Simulation summary

Crystal & System & Theory & Remark & ¹⁷O C_Q [MHz] \\
\hline
reduced-density amorphous InGaZnO$_{4}$ (ρ = 4.75 g cm⁻³) & O atom (bonded to 2 Ga and 1 Zn at 1.82 to 2.01 Å) (the lower in coupling of 2 such), pristine, quenched model 2 & r²SCAN with semicore states & such values missed their lab check; a learned potential made the glass & 4.22 \\